Computed values

Within r2SCAN+rVV10, a 6-atom W cluster on α-cristobalite SiO2(101) with 4.9 single silanols per nm² (remark: this method missed its lab check; reactions weren't searched for, so a lower one may exist) is found to have an energy of a form that breaks surface bonds, relative to the lowest intact form of -4.19 eV.
Cu_3 cluster on Si(111):H with each top-layer Si atom bonded to one H was studied in r2SCAN+rVV10 (remark: this method missed its lab check; reactions weren't searched for, so a lower one may exist), where its energy of a form that breaks surface bonds, relative to the lowest intact form equals -0.91 eV.